ωB97X-D3(BJ) predicts that the gas-phase ligand-exchange reaction WOF$_{4}$ + SiCl(CH$_{3}$)$_{3}$ → WOClF$_{3}$ + SiF(CH$_{3}$)$_{3}$ has a molar reaction entropy Δ$_{r}$S at T = 298 K and p = 1 bar of 12.6 J/(mol K) and a ΔZPE of reaction of -0.4 kJ mol⁻¹.

ωB97X-D3(BJ) predicts that the protonolysis reaction Ta(OH)$_{2}$Cl$_{3}$(g) + H$_{2}$O(g) → Ta(OH)$_{3}$Cl$_{2}$(g) + HCl(g) has a molar reaction entropy Δ$_{r}$S at T = 298 K and p = 1 bar of -5.3 J/(mol K) and a ΔZPE of reaction of -6.6 kJ mol⁻¹.

ωB97X-D3(BJ) predicts that the gas-phase protolysis Pt(acac)2 + (CH3)3CNH2 → Pt((CH3)3CNH)(acac) + Hacac (Hacac: acetylacetone (enol), acac: acetylacetonate) has a molar reaction entropy Δ$_{r}$S at T = 298 K and p = 1 bar of 34.7 J/(mol K) and a ΔZPE of reaction of -3.3 kJ mol⁻¹.

ωB97X-D3(BJ) predicts that the protonolysis reaction NbHF$_{4}$(g) + H$_{2}$(g) → NbH$_{2}$F$_{3}$(g) + HF(g) has a molar reaction entropy Δ$_{r}$S at T = 298 K and p = 1 bar of 23.1 J/(mol K) and a ΔZPE of reaction of 11.2 kJ mol⁻¹.

ωB97X-D3(BJ) predicts that the gas-phase protolysis Ru(OH)F4 + H2O → Ru(OH)2F3 + HF has a molar reaction entropy Δ$_{r}$S at T = 298 K and p = 1 bar of -30.2 J/(mol K) and a ΔZPE of reaction of 5.4 kJ mol⁻¹.

ωB97X-D3(BJ) gives the gas-phase oxidative addition Co(CO)3 + Cl2 → CoCl2(CO)3 (remark: the path may end in a higher isomer of the product) a molar reaction entropy Δ$_{r}$S at T = 298 K and p = 1 bar of -134.0 J/(mol K) and a ΔZPE of reaction of 3.9 kJ mol⁻¹.

ωB97X-D3(BJ) predicts that the gas-phase ligand-exchange reaction ScCl$_{3}$ + SiF$_{4}$ → ScCl$_{2}$F + SiClF$_{3}$ has a molar reaction entropy Δ$_{r}$S at T = 298 K and p = 1 bar of 22.3 J/(mol K) and a ΔZPE of reaction of -1.5 kJ mol⁻¹.

PBE0-D3(BJ) predicts that the gas-phase reaction ZrF4 + NH3 → ZrF3(NH2) + HF (remark: not checked against measurements) has a ΔS of reaction at T = 298 K and p = 1 bar of 27 J/(mol K).

ωB97X-D3(BJ) predicts that the gas-phase protolysis MoH2Cp2 + H2O2 → MoH(OOH)Cp2 + H2 has a molar reaction entropy Δ$_{r}$S at T = 298 K and p = 1 bar of -44.7 J/(mol K) and a ΔZPE of reaction of -17.8 kJ mol⁻¹.

ωB97X-D3(BJ) predicts that the gas-phase reaction of Rh(cod)Cp with PH$_{3}$ giving Rh(PH$_{2}$)(cod) and cyclopentadiene (cod: 1,5-cyclooctadiene) has a molar reaction entropy Δ$_{r}$S at T = 298 K and p = 1 bar of 36.2 J/(mol K) and a ΔZPE of reaction of 3.6 kJ mol⁻¹.

ωB97X-D3(BJ) gives the gas-phase reaction of RhCl3 with H2S giving the oxidative-addition product RhH(SH)Cl3 (remark: a ground state's spin is unsure; a species has a lower, rearranged form) a molar reaction entropy Δ$_{r}$S at T = 298 K and p = 1 bar of -137.2 J/(mol K) and a ΔZPE of reaction of 6.9 kJ mol⁻¹.

ωB97X-D3(BJ) gives the gas-phase oxidative addition IrCl(CO)2 + CH3OH → IrH(CH3O)Cl(CO)2 a molar reaction entropy Δ$_{r}$S at T = 298 K and p = 1 bar of -169.3 J/(mol K) and a ΔZPE of reaction of 0.0 kJ mol⁻¹.

ωB97X-D3(BJ) predicts that the gas-phase ligand exchange SiH(CH3)2(N(CH3)2) + SiH4 → SiH2(CH3)(N(CH3)2) + SiH3CH3 has a molar reaction entropy Δ$_{r}$S at T = 298 K and p = 1 bar of 10.1 J/(mol K) and a ΔZPE of reaction of 3.0 kJ mol⁻¹.

ωB97X-D3(BJ) gives the protonolysis reaction HfF$_{4}$ + CH$_{3}$C(O)OH → Hf(CH$_{3}$C(O)O)F$_{3}$ + HF in the gas phase a molar reaction entropy Δ$_{r}$S at T = 298 K and p = 1 bar of -9.0 J/(mol K) and a ΔZPE of reaction of -8.0 kJ mol⁻¹.

ωB97X-D3(BJ) predicts that the gas-phase ligand exchange Ru(CH3)Cp(CO)2 + SiH3N(CH3)2 → Ru(N(CH3)2)Cp(CO)2 + SiH3CH3 has a molar reaction entropy Δ$_{r}$S at T = 298 K and p = 1 bar of -23.0 J/(mol K) and a ΔZPE of reaction of -3.1 kJ mol⁻¹.

ωB97X-D3(BJ) predicts that the abstraction Nb(CH$_{3}$O)$_{5}$(g) + Cl(g) → Nb(CH$_{3}$O)$_{4}$(HCHO)(g) + HCl(g) has a molar reaction entropy Δ$_{r}$S at T = 298 K and p = 1 bar of 31.2 J/(mol K) and a ΔZPE of reaction of -20.9 kJ mol⁻¹.

ωB97X-D3(BJ) gives the gas-phase ligand exchange TaI5 + Al(N(CH3)2)3 → Ta(N(CH3)2)I4 + Al(N(CH3)2)2I a molar reaction entropy Δ$_{r}$S at T = 298 K and p = 1 bar of 31.1 J/(mol K) and a ΔZPE of reaction of 1.6 kJ mol⁻¹.

ωB97X-D3(BJ) gives the gas-phase protolysis Sc(MeCp)3 + N2H4 → Sc(NH2NH)(MeCp)2 + MeCpH (MeCpH: 1-methylcyclopentadiene) a molar reaction entropy Δ$_{r}$S at T = 298 K and p = 1 bar of 15.6 J/(mol K) and a ΔZPE of reaction of -3.5 kJ mol⁻¹.